Relaxed structures from a DFT study of the aqueous cleavage of the Si-O bond of Si(OH)3-OH by acid hydrolysis with H3O⁺; 3 further explicit waters

They can include metastable forms and fragments. Learned potentials proposed many of the starting structures.

The products' complex (13 H, 8 O and 1 Si atoms, charge +1, singlet), relaxed in B3LYP-D4 in a continuum of water:
22
pbc="F F F"
O -0.999 -1.288 -1.207
Si 0.55 -1.666 -0.804
O 1.034 -3.087 -1.443
O 1.505 -0.476 -1.34
O -0.744 1.947 0.894
O -0.915 -0.114 2.387
O -1.998 1.275 -1.214
O 0.56 -1.854 0.828
O 1.713 1.916 -0.037
H -1.705 -1.923 -1.008
H 1.187 -3.159 -2.397
H 1.566 0.393 -0.874
H 0.215 1.993 0.584
H -0.812 1.138 1.535
H -2.963 1.255 -1.12
H -0.507 0.001 3.259
H -1.717 0.332 -1.293
H -1.303 1.713 0.055
H 1.364 -2.18 1.263
H -0.37 -0.792 1.922
H 1.919 2.661 -0.627
H 2.418 1.915 0.633

The reactants' complex (13 H, 8 O and 1 Si atoms, charge +1, singlet), relaxed in B3LYP-D4 in a continuum of water:
22
pbc="F F F"
O 1.206 0.326 0.551
Si -0.239 -0.384 0.411
O -1.329 0.888 0.595
O -0.525 -1.085 -1.011
O -0.609 -1.445 1.591
O 3.348 -0.762 -0.676
O -1.071 3.136 -0.438
O -3.547 0.736 1.698
O 1.541 -2.156 -2.27
H 2.014 -0.064 0.127
H 2.288 -1.757 -1.767
H 0.223 -1.532 -1.508
H -1.201 1.838 0.145
H 3.938 -1.269 -0.095
H -0.242 3.566 -0.168
H 3.924 -0.124 -1.129
H -2.274 0.797 1.072
H -1.028 3.086 -1.408
H -4.117 0.072 1.273
H -3.475 0.455 2.626
H 1.627 -3.113 -2.139
H -0.452 -1.207 2.518
